Computed values

formula; symmetry; case; theory; result
Y2GeAs; Cmcm; (010) surface, 11.1 Å film; DFT-PBEsol; density of states within about 0.2 eV of the Fermi energy 0.482 states/eV per atom
SrLaGa2; P21/m; (010) surface, 8.7 Å film; DFT-PBEsol; density of states within about 0.2 eV of the Fermi energy 1.183 states/eV per atom
La2Pt6Zn; -; (0001) film, about 12 Å thick (on the ordered crystal's own axes), with Pd for the outermost Pt; DFT (r2SCAN); density of states within about 0.2 eV of the Fermi energy 0.190 states/eV per atom
Hf2Ti4In3; C2/m; (1 0 0)-oriented surface, 20.7 Å film; MS-B86bl; density of states within about 0.2 eV of the Fermi energy 0.899 states/eV per atom
CoPt5; -; (110) film, about 8 Å thick ({100} on the underlying cubic axes), with Ir for the outermost Co; hybrid DFT (HSE06); "density of states within about 0.2 eV of the Fermi energy 0.537 states/eV per atom; spin polarization near EF 0.66 %; highest spin magnetic moment among all atomic sites 2.465 μB"
V2WMo2; R-3m; (0001)-oriented surface, 4.4 Å film; hybrid DFT (HSE06); density of states within about 0.2 eV of the Fermi energy 0.716 states/eV per atom
diniobium carbide; P-3m1; -; DFT (LDA); density of states within about 0.2 eV of the Fermi energy 0.478 states/eV per atom
Zr3Se; I-4; (1 0 0)-oriented surface, 11.0 Å film; DFT-PBEsol; density of states within about 0.2 eV of the Fermi energy 1.104 states/eV per atom